First-principles data

## R3m-structured InGaZnO4 with 7.7×10²⁰ Pb atoms per cubic centimeter in place of 6.25% of its Ga atoms, crystal with separate Ga and Zn layers, neutral dopants in a periodic supercell, undoped r2SCAN lattice parameters, without SOC
TASK on r2SCAN geometries results
remark: not checked against measurements
magnetic moment per dopant: 1 μB
magnetic moment on Pb: 0.31 μB
magnetic moment on Pb's neighbors: 0.58 μB

## SiGe (F-43m) at a substitutional V doping level of 7.3×10²⁰ cm⁻³ (Si-site dopant fraction x = 3.12%), chemically ordered alloy, periodic neutral impurities, r2SCAN lattice of the undoped host, spin-orbit coupling neglected
TASK on r2SCAN geometries results
remark: not checked against measurements
magnetic moment per dopant: 2.75 μB
magnetic moment on V: 2.45 μB
magnetic moment on V's neighbors: -0.21 μB

## 3C-SiC (F-43m) containing 1.5×10²¹ cm⁻³ of substitutional Tl_C (3.12% of the C sublattice), neutral dopants in a periodic supercell, undoped r2SCAN lattice parameters, without SOC
LAK on r2SCAN geometries results
remark: not checked against measurements
magnetic moment per dopant: 1.05 μB
magnetic moment on Tl: 0.25 μB
magnetic moment on Tl's neighbors: 0.18 μB

## β-Ga2O3 (C2/m) with V on 4.17% of the Ga sites (1.6×10²¹ cm⁻³), periodic array of neutral dopants, site beside 6 O, at the undoped r2SCAN lattice, site symmetry m, no spin-orbit coupling
TASK on r2SCAN geometries results
remark: not checked against measurements
magnetic moment per dopant: 2 μB
magnetic moment on V: 1.98 μB
magnetic moment on V's neighbors: -0.16 μB